{"formula": "wurtzite GaN", "sg": "P63mc", "case": "Al on Ga's site next to interstitial N, charge +2, spin 1/2, about C1 symmetry, nucleus: Ga with 4 N at 1.94 to 1.96 Å, 3.95 Å from the atom with the most spin", "xc": "DD-PBE0 on HSE06 geometries", "nuclear quadrupole coupling constant (NQCC) of gallium-69 [MHz]": 6.21, "Voronoi spin population of the atom [electrons]": 0.000}
{"formula": "InGaZnO4", "sg": "P2/m", "case": "Al on Ga's site next to a vacancy of Ga, Ga and Zn ordered in rows, charge -2, spin 1/2, about Cs symmetry, nucleus: Ga with 4 O at 1.80 to 1.94 Å, 4.09 Å from the atom with the most spin, mean of 2 alike", "xc": "r2SCAN on HSE06 geometries", "nuclear quadrupole coupling constant (NQCC) of gallium-69 [MHz]": -29.7, "Voronoi spin population of the atom [electrons]": 0.000}
{"formula": "β-Ga2O3", "sg": "C2/m", "case": "Cu on Ga's site, charge 0, spin 1, on the Ga site with 6 O at a mean 2.00 Å, about Cs symmetry, nucleus: Ga with 4 O at 1.83 to 1.87 Å, 3.28 Å from the atom with the most spin", "xc": "HSE06", "nuclear quadrupole coupling constant (NQCC) of gallium-69 [MHz]": 15.5, "EFG asymmetry parameter η": 0.85, "Voronoi spin population of the atom [electrons]": 0.000, "PAW-sphere s spin population of the atom [electrons]": -0.001, "p-orbital spin population in the atom's PAW sphere [electrons]": -0.001, "Nd↑ − Nd↓ in the atom's PAW sphere [electrons]": 0.002}